{"formula": "MoCuO₄-III", "case": "(001) facet, 11.6 Å film", "xc": "hybrid DFT (HSE06)", "remark": "not the ground state", "average distance from each atom to its closest neighbor [Å]": 1.827, "film thickness measured between the outermost atomic centers [Å]": 10.04, "shortest interatomic distance d_min [Å]": 1.734}
{"formula": "SnZnF₆", "sg": "R3̄, no. 148", "case": "(101̄0) facet, 6.0 Å film", "xc": "DFT-PBEsol", "average distance from each atom to its closest neighbor [Å]": 1.919, "film thickness measured between the outermost atomic centers [Å]": 6.567, "shortest interatomic distance d_min [Å]": 1.758}
{"formula": "BiCuSr", "sg": "P6̄m2, no. 187", "case": "(112̄0) facet, 9.1 Å film", "xc": "DFT (r2SCAN)", "average distance from each atom to its closest neighbor [Å]": 2.794, "film thickness measured between the outermost atomic centers [Å]": 7.174, "shortest interatomic distance d_min [Å]": 2.533}
{"formula": "L12 Pt₃Ti", "case": "(311) facet, 5.9 Å film", "xc": "DFT (r2SCAN)", "average distance from each atom to its closest neighbor [Å]": 2.583, "film thickness measured between the outermost atomic centers [Å]": 4.556, "shortest interatomic distance d_min [Å]": 2.388}
{"formula": "Rb₂SbF₅", "sg": "Cmcm, no. 63", "case": "(001) facet, 16.9 Å film", "xc": "DFT (r2SCAN)", "average distance from each atom to its closest neighbor [Å]": 2.241, "film thickness measured between the outermost atomic centers [Å]": 15.97, "shortest interatomic distance d_min [Å]": 1.963}
{"formula": "ScNbB3", "sg": "Cmcm", "case": "(001) surface, 6.2 Å film", "xc": "DFT (r2SCAN)", "average distance from each atom to its closest neighbor [Å]": 1.995, "film thickness measured between the outermost atomic centers [Å]": 5.001, "shortest interatomic distance d_min [Å]": 1.680}
{"formula": "TiCo3", "sg": "P63/mmc", "case": "(0001) surface, 10.3 Å film", "xc": "DFT-PBEsol", "average distance from each atom to its closest neighbor [Å]": 2.443, "film thickness measured between the outermost atomic centers [Å]": 8.219, "shortest interatomic distance d_min [Å]": 2.405}
{"formula": "Sc₂Sb", "case": "film, in (101) orientation,, about 7 Å thick, with Lu for the outermost Sc", "xc": "DFT-PBEsol", "average distance from each atom to its closest neighbor [Å]": 2.949, "geometric thickness (center to center of the outermost atoms) [Å]": 6.396, "first-neighbor distance from a substitutional site to the film's host atoms [Å]": 2.876}